Relaxed structures from a DFT study of Cl on O's site in a stack of amorphous HfO2 between Ru(0001) electrodes

They can include metastable forms and reference structures, such as a clean host or a free molecule. Learned potentials proposed many of the starting structures, and made any amorphous part.

A periodic cell (Hf43O86Ru75), relaxed in r2SCAN:
204
Lattice="9.7515 0 0 0.3751 9.7442 0 0.8912 0.2495 27.3937" pbc="T T T"
Ru 9.431 0.285 0.018
Ru 2.271 0.918 0.039
Ru 7.533 2.24 0.031
Ru 5.726 4.129 0.011
Ru 9.041 7.352 0.004
Ru 0.372 2.788 0.108
Ru 8.274 4.762 0.059
Ru 3.794 0.448 2.034
Ru 6.405 1.103 2.017
Ru 4.535 3.059 2.024
Ru 2.668 5.03 1.984
Ru 5.277 5.681 2.003
Ru 7.904 6.305 2.035
Ru 0.79 6.943 2.015
Ru 3.424 7.6 1.996
Ru 6.047 8.257 1.988
Ru 8.652 8.895 2.043
Ru 1.545 9.547 2.044
Ru 9.035 1.744 2.11
Ru 1.908 2.403 2.131
Ru 7.165 3.692 2.121
Ru 9.798 4.366 2.108
Ru 9.4 0.224 4.2
Ru 2.301 0.873 4.193
Ru 4.915 1.538 4.177
Ru 7.527 2.17 4.198
Ru 0.403 2.844 4.201
Ru 3.038 3.533 4.18
Ru 5.641 4.172 4.16
Ru 8.294 4.804 4.193
Ru 1.191 5.459 4.186
Ru 3.784 6.092 4.18
Ru 6.406 6.748 4.179
Ru 9.048 7.397 4.191
Ru 1.915 8.032 4.195
Ru 4.542 8.688 4.171
Ru 7.156 9.334 4.176
Ru 3.769 0.441 6.339
Ru 6.402 1.11 6.323
Ru 9.023 1.751 6.334
Ru 1.907 2.397 6.271
Ru 4.525 3.086 6.319
Ru 7.125 3.706 6.293
Ru 9.782 4.374 6.326
Ru 7.921 6.284 6.308
Ru 3.408 7.611 6.329
Ru 6.011 8.259 6.327
Ru 1.52 9.552 6.337
Ru 2.659 5.01 6.367
Ru 5.284 5.665 6.362
Ru 0.784 6.963 6.358
Ru 8.648 8.902 6.361
Ru 7.456 2.221 8.349
Ru 0.464 2.841 8.307
Ru 2.289 0.888 8.413
Ru 4.935 1.614 8.358
Ru 3.039 3.448 8.36
Ru 5.637 4.143 8.375
Ru 8.285 4.686 8.373
Ru 6.453 6.767 8.411
Ru 8.998 7.373 8.408
Ru 1.907 8.079 8.39
Ru 4.494 8.686 8.418
Ru 7.065 9.413 8.392
Ru 9.409 0.222 8.455
Ru 1.159 5.474 8.452
Ru 3.77 6.099 8.482
O 1.691 2.376 10.026
O 7.743 7.181 10.216
O 6.421 0.466 10.431
O 8.7 3.559 10.381
O 1.2 5.377 10.648
O 9.331 0.336 10.713
O 3.621 6.027 10.831
Hf 5.594 6.394 10.919
Hf 8.854 5.553 10.963
Hf 1.999 7.347 11.015
Hf 4.461 0.295 11.206
Hf 2.831 3.938 11.174
Hf 9.793 2.207 11.301
Hf 8.166 8.952 11.251
O 4.025 2.217 11.556
O 6.903 5.136 11.614
O 5.93 8.178 11.731
O 3.027 9.057 11.744
O 9.726 7.407 11.837
O 1.315 3.346 12.357
O 3.708 4.334 12.895
O 9.03 5.027 12.977
O 2.22 6.994 13.139
O 4.855 0.4 13.216
O 7.859 9.405 13.199
O 9.31 1.783 13.311
O 5.463 6.219 13.469
O 6.355 3.068 13.606
Hf 4.488 2.477 13.725
Hf 7.077 4.893 13.752
Hf 6.172 8.214 13.81
Hf 2.666 9.241 13.847
O 2.412 1.491 13.852
Hf 9.977 6.595 13.891
O 7.833 6.993 14.216
Hf 0.993 2.898 14.404
Hf 3.58 5.893 14.363
O 10.476 8.696 14.396
O 1.587 4.995 14.545
O 4.219 8.117 14.53
Hf 8.517 0.579 14.785
O 4.262 4.174 15.256
O 9.296 3.847 15.524
O 4.456 1.576 15.655
O 7.014 5.037 15.76
O 10.034 1.356 15.923
O 9.671 6.544 15.936
O 6.344 8.501 15.857
O 2.658 9.424 15.936
O 7.401 1.583 16.101
O 2.671 6.709 16.145
O 2.022 3.049 16.275
O 8.851 8.902 16.369
Hf 4.634 9.455 16.474
Hf 7.507 6.896 16.624
Hf 1.103 8.281 16.608
Hf 1.311 5.033 16.66
Hf 4.097 3.138 16.968
Hf 7.97 3.492 16.967
O 5.447 6.435 17.626
Hf 1.029 1.891 17.8
O 5.938 3.506 17.82
O 3.135 4.733 17.821
Hf 7.54 0.245 17.869
O 5.572 0.585 17.95
O 8.002 5.34 18.038
O 10.059 3.879 18.054
O 1.15 6.644 18.089
O 3.076 1.706 18.22
O 3.925 8.706 18.162
O 1.033 9.575 18.198
O 8.502 1.98 18.437
Hf 3.381 6.738 18.355
O 7.611 8.022 18.4
Hf 6.081 5.151 19.028
Hf 4.382 0.715 19.623
Hf 9.616 5.447 19.686
O 4.353 5.987 20.022
O 2.496 7.522 20.044
O 8.666 9.72 19.996
Hf 1.081 8.944 20.21
O 1.597 4.794 20.31
O 7.379 6.122 20.302
O 10.432 1.516 20.407
O 9.569 7.382 20.444
O 5.589 8.671 20.382
O 8.525 3.914 20.453
O 6.176 1.389 20.617
Hf 7.537 8.104 20.601
O 5.677 4.038 20.715
Hf 8.359 1.956 20.768
O 3.252 9.682 20.782
O 3.633 2.424 20.852
Hf 3.248 4.512 21.281
Hf 4.067 7.713 21.38
Hf 2.041 1.391 22.038
Hf 7.089 4.994 22.021
Hf 5.345 2.382 22.201
O 5.835 6.726 22.239
O 1.259 9.222 22.225
O 2.957 6.198 22.416
O 7.319 2.977 22.472
O 8.928 5.626 22.565
O 8.86 1.212 22.717
O 2.012 3.389 22.677
O 7.72 8.489 22.682
O 3.999 1.106 22.977
O 4.701 4.154 22.965
O 4.088 8.298 23.367
Hf 9.421 9.043 23.534
O 1.731 1.229 24.135
O 6.944 5.255 24.135
Hf 6.149 7.393 24.132
O 10.362 7.371 24.161
Hf 7.991 2.156 24.344
Hf 2.633 6.866 24.279
O 5.988 2.296 24.453
O 9.356 3.606 24.516
Hf 9.125 5.738 24.496
Hf 1.643 3.202 24.661
Hf 3.932 9.944 24.723
Hf 5.297 4.217 24.93
O 4.57 6.238 25.049
O 1.623 5.274 25.061
O 8.453 0.349 25.159
O 7.9 7.309 25.203
O 3.539 3.357 25.336
O 5.683 9.049 25.251
O 2.641 8.549 25.391
Ru 5.838 1.834 27.337
Ru 1.979 5.624 27.304
Ru 4.678 6.309 27.277
Ru 7.389 6.981 27.284
Ru 5.467 8.97 27.319
Ru 8.121 9.645 27.304
Ru 3.85 3.687 27.389
Ru 2.794 8.328 27.386

A periodic cell (ClHf43O85Ru75), relaxed in HSE06:
204
Lattice="9.7515 0 0 0.3751 9.7442 0 0.8912 0.2495 27.3937" pbc="T T T"
Ru 2.983 3.472 0.028
Ru 5.771 4.156 0.046
Ru 9.474 0.328 0.089
Ru 2.307 0.948 0.087
Ru 7.565 2.278 0.075
Ru 8.304 4.797 0.116
Ru 9.08 7.386 0.055
Ru 1.946 8.125 0.055
Ru 0.406 2.826 0.171
Ru 6.452 1.149 2.036
Ru 4.577 3.098 2.035
Ru 2.708 5.067 1.999
Ru 5.325 5.724 2.011
Ru 0.833 6.982 2.044
Ru 3.467 7.636 2.024
Ru 6.089 8.297 2.02
Ru 3.837 0.486 2.054
Ru 9.075 1.784 2.146
Ru 9.84 4.403 2.143
Ru 7.944 6.342 2.054
Ru 8.692 8.927 2.069
Ru 1.595 9.589 2.076
Ru 1.953 2.434 2.172
Ru 7.215 3.719 2.172
Ru 5.684 4.227 4.146
Ru 9.447 0.26 4.207
Ru 2.363 0.902 4.202
Ru 4.967 1.564 4.177
Ru 7.58 2.199 4.205
Ru 0.45 2.878 4.21
Ru 3.085 3.585 4.17
Ru 8.343 4.845 4.193
Ru 1.248 5.507 4.181
Ru 3.842 6.118 4.175
Ru 6.451 6.783 4.175
Ru 9.101 7.432 4.197
Ru 1.948 8.075 4.206
Ru 4.588 8.736 4.168
Ru 7.2 9.375 4.172
Ru 3.822 0.465 6.322
Ru 6.454 1.146 6.297
Ru 9.089 1.784 6.311
Ru 1.976 2.44 6.262
Ru 4.583 3.115 6.265
Ru 7.171 3.752 6.276
Ru 9.831 4.414 6.309
Ru 2.701 5.056 6.312
Ru 5.337 5.7 6.32
Ru 7.971 6.316 6.276
Ru 0.836 7.004 6.338
Ru 3.457 7.654 6.299
Ru 6.047 8.289 6.308
Ru 8.69 8.94 6.342
Ru 1.569 9.589 6.323
Ru 5.001 1.681 8.307
Ru 7.482 2.268 8.288
Ru 0.575 2.875 8.286
Ru 3.124 3.541 8.252
Ru 5.673 4.152 8.305
Ru 8.347 4.664 8.343
Ru 1.965 8.114 8.343
Ru 7.082 9.447 8.344
Ru 9.455 0.243 8.41
Ru 2.305 0.963 8.391
Ru 1.212 5.483 8.411
Ru 3.788 6.127 8.438
Ru 6.53 6.823 8.386
Ru 9.034 7.423 8.369
Ru 4.533 8.701 8.379
O 1.576 2.209 10.078
O 7.777 7.181 10.121
O 8.66 3.593 10.284
O 6.388 0.44 10.377
O 1.192 5.352 10.596
O 9.268 0.331 10.654
O 3.617 5.979 10.728
Hf 5.57 6.389 10.805
Hf 8.849 5.558 10.913
Hf 2.006 7.3 10.94
Hf 4.428 0.231 11.122
Hf 2.776 3.822 11.097
Hf 8.129 8.934 11.199
Hf 9.682 2.195 11.265
O 4.007 2.148 11.521
O 6.89 5.176 11.56
O 5.94 8.136 11.694
O 3.016 8.993 11.704
O 9.724 7.384 11.804
O 1.241 3.301 12.307
O 3.658 4.281 12.828
O 8.998 5.021 12.939
O 2.236 6.95 13.098
O 4.735 0.306 13.187
O 7.825 9.392 13.155
O 9.258 1.745 13.311
O 6.307 3.049 13.545
O 5.439 6.185 13.486
Hf 4.446 2.422 13.687
Hf 7.036 4.87 13.683
O 2.395 1.472 13.807
Hf 10.001 6.575 13.825
Hf 6.144 8.191 13.789
Hf 2.737 9.211 13.796
O 7.837 6.997 14.202
Hf 3.543 5.813 14.323
Hf 0.966 2.834 14.352
O 10.508 8.67 14.375
O 1.556 4.925 14.487
O 4.224 8.051 14.589
Hf 8.492 0.508 14.769
O 4.204 4.065 15.202
O 9.352 3.781 15.567
O 4.432 1.485 15.662
O 7.143 4.983 15.682
O 6.443 8.6 15.797
O 10.006 1.281 15.911
O 9.685 6.518 15.88
O 2.68 9.461 15.872
O 7.392 1.533 16.107
O 2.514 6.656 16.087
O 1.995 2.971 16.255
O 8.896 8.848 16.385
Hf 7.727 6.928 16.497
Hf 4.615 9.34 16.509
Hf 1.252 4.95 16.598
Hf 1.19 8.299 16.564
Hf 4.037 3.051 16.935
Hf 7.952 3.467 16.951
Cl 5.23 6.351 17.061
Hf 7.48 0.205 17.849
Hf 0.986 1.849 17.771
O 5.871 3.495 17.825
O 3.038 4.675 17.773
O 5.479 0.483 18.013
O 10.004 3.831 18.046
O 7.935 5.316 18.024
O 3.65 8.464 18.041
O 1.006 6.579 18.099
O 1.021 9.557 18.22
O 3.042 1.674 18.26
O 7.546 7.969 18.34
O 8.439 1.942 18.447
Hf 3.036 6.607 18.534
Hf 6.047 5.042 19.148
Hf 9.532 5.458 19.643
Hf 4.364 0.782 19.727
O 4.339 5.929 20.002
O 8.584 9.71 20.004
O 1.6 4.911 20.234
O 2.403 7.525 20.204
O 7.374 6.088 20.306
O 5.525 8.657 20.346
Hf 1.001 8.98 20.261
O 9.495 7.396 20.424
O 10.37 1.475 20.499
O 8.606 3.901 20.53
Hf 7.476 8.087 20.63
O 6.12 1.366 20.713
O 5.87 3.953 20.71
Hf 8.327 1.949 20.825
O 3.244 9.704 20.837
O 3.626 2.484 20.918
Hf 4.058 7.708 21.437
Hf 3.036 4.486 21.451
Hf 2.007 1.363 22.139
Hf 7.151 5.002 22.087
O 5.853 6.752 22.227
Hf 5.332 2.413 22.296
O 1.212 9.227 22.283
O 7.325 2.99 22.537
O 2.93 6.214 22.498
O 8.936 5.682 22.643
O 1.911 3.38 22.73
O 7.684 8.492 22.688
O 8.791 1.184 22.778
O 3.967 1.137 23.041
O 4.721 4.204 22.951
O 4.087 8.311 23.398
Hf 9.366 9.024 23.6
O 1.723 1.244 24.21
O 6.934 5.292 24.166
Hf 6.153 7.413 24.16
O 10.371 7.402 24.27
Hf 7.976 2.16 24.424
Hf 2.638 6.888 24.38
O 5.967 2.327 24.485
O 9.345 3.613 24.546
Hf 9.136 5.754 24.59
Hf 1.609 3.191 24.841
Hf 3.949 9.969 24.811
Hf 5.308 4.261 24.988
O 1.61 5.285 25.112
O 4.589 6.27 25.101
O 8.41 0.338 25.212
O 7.904 7.345 25.214
O 5.683 9.051 25.294
O 3.545 3.434 25.36
O 2.677 8.572 25.463
Ru 2.008 5.646 27.344
Ru 4.71 6.344 27.32
Ru 7.439 7.03 27.322
Ru 5.885 1.876 27.388
Ru 5.505 9.003 27.367
Ru 8.168 9.692 27.351

A periodic cell (ClHf43O85Ru75), relaxed in HSE06:
204
Lattice="9.7515 0 0 0.3751 9.7442 0 0.8912 0.2495 27.3937" pbc="T T T"
Ru 4.959 1.622 0.008
Ru 2.959 3.472 0.015
Ru 5.743 4.151 0.046
Ru 9.452 0.323 0.098
Ru 2.298 0.946 0.092
Ru 7.541 2.278 0.08
Ru 8.283 4.793 0.11
Ru 9.057 7.381 0.065
Ru 1.92 8.13 0.058
Ru 0.377 2.823 0.168
Ru 6.435 1.144 2.047
Ru 4.554 3.095 2.04
Ru 2.687 5.059 2
Ru 5.306 5.719 2.013
Ru 3.447 7.634 2.029
Ru 6.072 8.291 2.024
Ru 3.817 0.478 2.062
Ru 9.819 4.399 2.14
Ru 7.923 6.333 2.058
Ru 0.814 6.977 2.052
Ru 8.674 8.922 2.077
Ru 1.577 9.585 2.087
Ru 9.053 1.777 2.151
Ru 1.937 2.429 2.169
Ru 7.201 3.71 2.178
Ru 9.433 0.253 4.216
Ru 2.345 0.898 4.206
Ru 4.957 1.553 4.181
Ru 7.565 2.186 4.213
Ru 0.437 2.868 4.213
Ru 3.064 3.579 4.171
Ru 5.673 4.223 4.15
Ru 8.328 4.839 4.202
Ru 1.235 5.501 4.186
Ru 3.831 6.107 4.179
Ru 6.435 6.777 4.182
Ru 9.084 7.422 4.204
Ru 1.931 8.069 4.209
Ru 4.581 8.727 4.184
Ru 7.181 9.366 4.183
Ru 3.811 0.45 6.33
Ru 6.443 1.124 6.32
Ru 9.078 1.772 6.325
Ru 1.96 2.427 6.275
Ru 4.571 3.098 6.257
Ru 7.161 3.729 6.281
Ru 9.823 4.396 6.312
Ru 2.693 5.049 6.311
Ru 5.328 5.69 6.325
Ru 7.95 6.307 6.299
Ru 0.821 6.987 6.341
Ru 3.448 7.638 6.298
Ru 6.036 8.277 6.332
Ru 1.555 9.58 6.327
Ru 8.676 8.935 6.354
Ru 3.119 3.526 8.245
Ru 4.977 1.671 8.309
Ru 7.471 2.245 8.306
Ru 0.566 2.861 8.314
Ru 5.666 4.125 8.3
Ru 8.341 4.659 8.335
Ru 1.965 8.099 8.325
Ru 9.438 0.205 8.434
Ru 2.297 0.943 8.396
Ru 1.217 5.462 8.415
Ru 6.524 6.802 8.393
Ru 9.018 7.396 8.36
Ru 4.523 8.688 8.4
Ru 7.096 9.424 8.371
Ru 3.812 6.091 8.453
O 1.597 2.114 10.095
O 8.738 3.554 10.226
O 7.716 7.135 10.183
O 6.483 0.298 10.434
O 1.259 5.284 10.572
O 9.213 0.235 10.748
O 3.702 5.858 10.711
Hf 2.151 7.271 10.849
Hf 8.91 5.535 10.888
Hf 5.627 6.362 10.98
Hf 4.508 0.187 11.08
Hf 2.791 3.729 11.091
Hf 9.665 2.102 11.239
O 6.932 4.976 11.479
Hf 8.13 8.771 11.457
O 4.112 2.118 11.558
O 9.955 7.379 11.597
O 3.044 8.995 11.636
O 5.888 8.187 11.777
O 1.235 3.218 12.268
O 3.571 4.17 12.908
O 9.098 4.96 12.892
O 7.968 7.161 12.993
O 5.342 6.104 13.14
O 2.313 7.006 13.114
O 4.548 0.221 13.272
O 9.244 1.773 13.355
O 7.696 9.557 13.351
Hf 7.114 4.899 13.525
Hf 10.061 6.695 13.627
Hf 4.459 2.378 13.713
O 6.313 3.123 13.685
Hf 2.923 9.227 13.717
O 2.383 1.542 13.865
Hf 6.232 8.018 13.885
Hf 0.95 2.879 14.302
Hf 3.534 5.739 14.323
O 10.509 8.761 14.332
O 1.476 4.959 14.408
O 4.28 7.892 14.69
Hf 8.538 0.508 14.819
O 6.938 6.219 15.081
O 4.294 4.104 15.269
O 9.051 3.964 15.478
O 4.447 1.437 15.692
O 9.596 6.684 15.655
O 6.55 8.724 15.832
O 2.718 9.506 15.773
O 10.011 1.528 15.992
O 7.411 1.501 16.204
O 2.51 6.358 16.208
O 2.019 3.25 16.373
Hf 0.882 5.048 16.445
O 9.002 8.91 16.527
Hf 4.606 9.27 16.541
Hf 1.364 8.315 16.621
Hf 7.788 7.107 16.678
Hf 4.081 3.034 16.929
Hf 8.013 3.287 17.092
Cl 5.279 6.667 17.259
O 6.039 3.443 17.674
O 7.932 5.342 17.815
O 3.233 8.283 17.801
Hf 7.452 0.23 17.935
Hf 1.044 1.897 17.856
O 9.949 3.828 18.024
O 0.858 6.514 18.025
O 5.404 0.433 18.063
O 1.027 9.629 18.241
O 3.055 1.657 18.255
O 3.808 4.541 18.306
O 7.542 8.057 18.48
O 8.433 1.931 18.559
Hf 2.898 6.407 18.636
Hf 5.8 4.96 19.063
Hf 9.448 5.491 19.624
Hf 4.367 0.857 19.803
O 1.651 5.036 20.078
O 8.557 9.73 20.116
O 4.285 6.049 20.19
O 7.256 6.065 20.172
O 2.345 7.598 20.162
O 5.477 8.719 20.345
Hf 10.684 9.03 20.272
O 9.439 7.394 20.408
O 10.367 1.539 20.482
O 8.595 3.925 20.515
O 5.818 3.921 20.66
Hf 7.397 8.041 20.702
O 6.109 1.402 20.767
O 3.219 9.76 20.833
Hf 8.309 1.974 20.897
O 3.589 2.529 20.953
Hf 3.992 7.773 21.427
Hf 3.025 4.554 21.452
Hf 7.072 5.038 22.017
Hf 1.981 1.427 22.148
O 5.924 6.881 22.172
Hf 5.305 2.463 22.341
O 1.198 9.282 22.275
O 7.304 3.042 22.54
O 2.86 6.266 22.506
O 8.854 5.745 22.561
O 1.873 3.453 22.71
O 7.684 8.582 22.742
O 8.834 1.273 22.82
O 4.732 4.298 22.899
O 3.941 1.171 23.054
O 4.076 8.331 23.411
Hf 9.372 9.096 23.629
O 6.905 5.358 24.116
O 1.708 1.306 24.213
O 10.347 7.427 24.207
Hf 6.157 7.479 24.152
Hf 2.622 6.922 24.402
Hf 7.962 2.232 24.464
O 5.947 2.394 24.474
O 9.333 3.688 24.506
Hf 9.099 5.8 24.52
Hf 3.539 0.252 24.825
Hf 1.593 3.247 24.87
Hf 5.314 4.337 25.01
O 1.57 5.336 25.124
O 4.583 6.323 25.1
O 8.392 0.398 25.233
O 7.893 7.375 25.224
O 3.536 3.528 25.321
O 5.665 9.094 25.302
O 2.614 8.619 25.46
Ru 4.688 6.353 27.323
Ru 7.418 7.029 27.325
Ru 1.984 5.653 27.351
Ru 5.484 9.003 27.376
Ru 8.145 9.691 27.365
